DFT results

Ta4TiN5 in #194, compare: mixture; PBE against the same mixture; energy in PBE above the mixture of its competing phases 46 meV per atom